Simulation summary

With rev-vdW-DF2, we obtain for the reaction BH2N(C(CH3)(NCH3))(CH3)* → BHN(C(CH3)(NCH3))(CH3)* + H* on Ni(111) (remark: this method missed its lab check; a lower, chelated state may have been missed) an energy barrier for the surface reaction from the adsorbed initial state of 0.21 eV.
With collision-limit rate theory on PBE0-D3(BJ)//ωB97X-D3(BJ), we obtain for the gas-phase protolysis YCl3 + H2O2 → Y(OOH)Cl2 + HCl (remark: the same calculation in ωB97M-V missed its lab check on rates; no saddle was found, and the real rate may be far lower) a log10 of an upper limit on the rate constant (cm³ molecule⁻¹ s⁻¹) at 100 °C in the high-pressure limit of -10.9, a log10 of an upper limit on the rate constant (cm³ molecule⁻¹ s⁻¹) at 200 °C in the high-pressure limit of -10.6, a log10 of an upper limit on the rate constant (cm³ molecule⁻¹ s⁻¹) at 300 °C in the high-pressure limit of -10.4 and a log10 of an upper limit on the rate constant (cm³ molecule⁻¹ s⁻¹) at 400 °C in the high-pressure limit of -10.3.
With r2SCAN+rVV10//rev-vdW-DF2, we obtain for the reaction cyclo[CCH2CH2CHCHCH2CH2CH]* + O* → cyclo[CCH2CH2CHCHCH2CHCH]* + OH* on Rh(100) (remark: not checked against measurements) an energy of reaction with all species adsorbed separately of -0.65 eV.
Calculations on cubic BN (F-43m) with a 3.12% Se fraction on the N sublattice (2.7×10²¹ cm⁻³) (periodic array of neutral dopants, at the undoped r2SCAN lattice, no spin-orbit coupling) with LAK on r2SCAN geometries (remark: not checked against measurements) yield an impurity scattering potential for electrons (rms matrix element times cell volume) at q = 1.74 Å⁻¹ and 0.00 eV from the conduction band edge of 56 eV Å³.
Calculations on C at the La position in hexagonal La2O3 (#164) (net spin 0 μB at charge -1 and 1 μB at charge -2, in a metastable form at charge -1) with HSE (remark: it has rearranged away from the named sites; one charge is never the lowest (negative U); the same atoms are lower as another defect; from an extrapolated curve; such values missed their lab check) yield a reorganisation energy λ for q = -2, starting at the q = -1 equilibrium geometry of 1.18 eV and a Huang-Rhys parameter for charge state -2, from the relaxed geometry of charge state -1 of 35.
With r2SCAN on r2SCAN+rVV10 geometries, we obtain for an F atom (in F4S, which has no bond to the surface; bonded to S; F-S 1.55 Å; one of 2 alike) of reacted SF6 (split into F4S (with no bond to the surface) and 2 × F (on Si)) on F/Si(100)-(2×1) (1 ML, one F per dimer atom) (coverage 0.85 per nm²) (remark: other products may be lower) a Q_Bader of F (ground state) of -0.66 e.
Calculations on a C-on-Si antisite defect complexed with vanadium at the Si position in 4H-SiC (#186) (4H polytype, charge -1, spin 1, on the quasi-cubic site of Si and the quasi-cubic site of Si, about C1 symmetry) with HSE yield a sum of C atomic spin populations of 0.02 electrons, a sum of Si atomic spin populations of 0.11 electrons and a sum of V atomic spin populations of 1.87 electrons.
With r2SCAN+rVV10, we obtain for Pd2 cluster adsorbed on clean TaC(100) (lowest form found, unreacted with the surface) (remark: this method missed its lab check; this method wrongly makes the bulk metal magnetic) a formation energy per atom relative to the bulk metal of 0.52 eV.
With PBEsol ΔSCF on r2SCAN geometries, we obtain for F at the O position complexed with Y at the Hf position in monoclinic HfO2 (#14) (charge 0, on the O site with 3 Hf at 2.04 to 2.14 Å, atom: Hf with 6 O at 2.04 to 2.22 Å and 1 F at 2.11 Å, 2.1 Å from the defect) (remark: such values missed their lab check, which had only other elements; the frozen core may make Hf's shifts 10 to 20% too large) a Hf 4f core-electron binding energy shift (ΔCEBE) relative to the pristine lattice of 0.27 eV.
Calculations on N at a vacancy trap on the Ru sublattice of O2 Ru1 (#136) (N next to 1 O, one O atom moved from its own site to a site of Ru) with r²SCAN (remark: not checked against measurements; run without spin, though r2SCAN would give the crystal moments) yield an Eb of interstitial N to the vacancy (no ZPE, Eb > 0 for attraction) of 2.75 eV and an interstitial N–vacancy binding energy including zero-point energy (positive = attractive) of 2.72 eV.
With r²SCAN, we obtain for the nearest metal to an H on metal at an O vacancy holding one H (charge +1) in Ga-Zn-O in the amorphous phase (Ga:Zn at. ratio 1:2) (remark: such values missed their lab check; a learned potential made the glass; some sites include a lasting rearrangement of the glass) a magnitude of the ⁶⁷Zn quadrupole coupling constant C_Q, averaged over 5 sites where the metal is Zn of 17.4 MHz, a ⁶⁷Zn NMR quadrupolar coupling magnitude abs(C_Q), lowest of 5 Zn sites of 13.0 MHz, a largest absolute ⁶⁷Zn quadrupole coupling constant C_Q among 5 sites occupied by Zn of 19.9 MHz, a spread (1 s.d.) in the absolute value of the nuclear quadrupole coupling constant C_Q of ⁶⁷Zn among 5 sites where the atom is zinc of 3.1 MHz, a mean absolute ⁷¹Ga NQCC (C_Q) across 16 sites where that atom is Ga of 17.1 MHz and a minimum absolute ⁷¹Ga quadrupolar coupling constant C_Q among 16 sites where that atom is Ga of 8.6 MHz.
With r²SCAN, we obtain for decohesion at a (10-10) layer of aluminum atoms substituting for gallium in Ga1 N1 (#186) (wurtzite structure, 1.51 Al per nm² or 1 per 4 primitive cells of the plane, neutral cell, cut between atomic planes 1.84 Å apart, with Ga and N outermost on both sides, with Al on the relaxed surface after cleaving) (remark: on a k-mesh that may miss the band edges) a theoretical slab bandgap with surface states of 1.97 eV.